DFT results

orthorhombic Cd3S2Te(0 1 0) surface (space group Fdd2), film thickness 6.4 Å by HSE06 -> surface energy γ 0.31 J m⁻²
tetragonal Zr3Hf4C2N5 (space group I4mm), P_N center (site 5 of 5), x_P = 20% by BEEF-vdW -> density of states within about 0.4 eV of the Fermi energy 0.295 states/eV per atom
Ti2GaN (space group P63/mmc), Nb substituting for Ti, 1 in 16 by vdW-DF-cx (remark: doubtful: it includes the strain energy of another functional's geometry) -> ΔE_sub 1.04 eV
tetragonal Cu2Ba3O6 (space group I4/mmm) by optPBE-vdW (remark: doubtful: it includes the strain energy of another functional's geometry) -> formation energy -1.90 eV/atom
Ta5As2P3 (space group P-6m2), Sb substituting for P (site 2 of 2), 1 in 9 by GAM -> density of states within about 0.4 eV of the Fermi energy 0.179 states/eV per atom
monoclinic ZnCu3F8 (space group Cm) by PBEsol (remark: doubtful) -> spin polarisation near the Fermi level -67.21 %
orthorhombic AlGa4AsSb4 (space group Imm2), neutral Al_Ga center (site 3 of 4), simulation box of 50 atoms by AM05 -> calculated largest energy gap near the Fermi level 0.237 eV, calculated energy separation between the highest filled and lowest empty states 0.237 eV
rhombohedral ZrHf3N3(11-20) surface (space group R3m), film thickness 8.0 Å by HSE06 -> density of states within about 0.2 eV of the Fermi energy 0.311 states/eV per atom
orthorhombic TiNi6Si2Ge2 (space group Amm2) by vdW-DF-C09 -> density of states within about 0.4 eV of the Fermi energy 0.574 states/eV per atom
orthorhombic In3Sc4Mg (space group Pmma), Zr_Sc center (site 2 of 2), site fraction 1/16 by rMS-RPBEl (remark: doubtful: it includes the strain energy of another functional's geometry) -> ΔE_sub 0.33 eV
monoclinic TlPO3(0 0 1) surface (space group P21/c), film thickness 18.1 Å by PBEsol -> E_vac − E_CBM 2.79 eV
Y2Sc3AlN6 (space group C2), Mg substituting for Sc (site 2 of 3), 1 in 12 by HSE06 -> calculated largest energy gap near the Fermi level 1.560 eV, calculated energy separation between the highest filled and lowest empty states 0.000 eV
CaNi4O8 (space group R-3m) by PBEsol -> density of states within about 0.4 eV of the Fermi energy 0.614 states/eV per atom, spin polarisation near the Fermi level 32.28 %, highest spin moment of any atom 1.235 Bohr magnetons
rhombohedral AuNb2C (space group R3m) by PET-OMat-S (machine-learned potential) -> formation energy -0.41 eV/atom
tolovkite (IrSbS) (space group P213), Br substituting for S, 1 in 8 by HSE06 (remark: doubtful) -> calculated largest energy gap near the Fermi level 1.650 eV, net spin magnetisation per cell 0.000 Bohr magnetons, highest spin moment of any atom 0.000 Bohr magnetons
AgZnGaSe3 (space group Cm) by PBEsol -> formation energy -0.48 eV/atom
monoclinic Hg3Cd5Se4Te4 (space group Pm), P_Te center (site 1 of 4), site fraction 1/8 by vdW-DF-C09 (remark: doubtful: it includes the strain energy of another functional's geometry) -> ΔE_sub 1.13 eV
orthorhombic GaInBSb3(1 0 0) surface (space group Imm2), film thickness 8.3 Å by r²SCAN+SOC -> electron work function 4.34 eV
stannite SnHgCu2Se4, Ti_Cu center, site fraction 1/8 by r²SCAN+rVV10 (remark: doubtful: it includes the strain energy of another functional's geometry) -> ΔE_sub -0.31 eV
NiPtO2, (11-20)-oriented film, around 7 Å in thickness, indices relative to the ordered structure's axes by HSE06 (remark: not the ground state) -> net magnetic moment μ 0.25 μ_B/atom
monoclinic Ge3Si (space group P21/m) by r²SCAN -> volume per atom 22.0 Å3/atom
orthorhombic Co2Sc2Si (space group Immm) by MACE-MPA-0 (machine-learned potential) -> Hill-averaged shear modulus GH 43.69 GPa, Young's modulus (Voigt–Reuss–Hill average) 116.3 GPa, VRH Poisson's ratio 0.332, aggregate compressional wave velocity VP 5.772 km s⁻¹, vt (polycrystal) 2.898 km s⁻¹, Debye temperature from elastic wave velocities 391.9 K
orthorhombic V2TiSi6(0 0 1) surface (space group C222), film thickness 19.1 Å by PBEsol -> electron work function 4.29 eV
tetragonal Zn2Hf3(1 1 0) surface (space group P4/mmm), film thickness 6.8 Å by PBEsol -> calculated VBM–CBM gap 0.00 eV
cubic AgLaMg2 (space group F-43m), Y_La center, site fraction 1/8 by SOGGA -> ΔE_sub 0.07 eV
trigonal Ga2PSb(11-20) surface (space group P3m1), film thickness 6.1 Å by r²SCAN+rVV10 -> calculated lowest direct band-gap energy E_dir 0.800 eV
hexagonal IrLi2Si3(10-10) surface (space group P63/mmc), film thickness 4.3 Å by HSE12 (remark: doubtful: it includes the strain energy of another functional's geometry) -> surface energy γ 0.99 J m⁻²
monoclinic GaAlCuPt4La (space group P2/m) by PET-OMat-S (machine-learned potential) -> volume per atom 17.7 Å3/atom
tetragonal InZnSr4(1 1 0) surface (space group P4/mmm), film thickness 8.4 Å by HSE06 (remark: doubtful: it includes the strain energy of another functional's geometry) -> surface energy γ 0.44 J m⁻²
rhombohedral Mo3NbTi4C4 (space group R3m), neutral Ti_Mo center, simulation box of 24 atoms by HISS -> density of states within about 0.4 eV of the Fermi energy 0.529 states/eV per atom
scheelite-type MoBaO4 (space group I41/a), Ga_Mo center, x_Ga = 25% by PBEsol -> net spin magnetisation per cell 3 Bohr magnetons, highest spin moment of any atom 0.599 Bohr magnetons
KFeMo2O8 (space group P-3m1), (10-10) surface, 14.8 Å film by PBEsol+DMFT -> largest screened d-shell local moment in the paramagnetic phase 4.664 Bohr magnetons, maximum equal-time d-shell moment 4.699 Bohr magnetons